DFT results

HISS gives trigonal thallium cobalt bismuth chloride TlCoBiCl6 (11-20) [P312, trigonal] (film 10.0 angstroms in thickness) an ionization potential of 7.96 eV. DFT-LDA predicts that a free-standing 2D crystal of rhombohedral magnesium iodide MgI2 [R-3m, rhombohedral] (1 ML) has an ionization potential of 6.84 eV. HISS gives monoclinic AlSr2GeAs (0 1 0) [P21/m, monoclinic] (film 12.8 angstroms in thickness) an ionization potential of 3.54 eV. r²SCAN+rVV10 predicts that a sheet of W2Mo3S5Se5 [Cm] (1 layer) (remark: doubtful) has an ionization potential of 5.83 eV.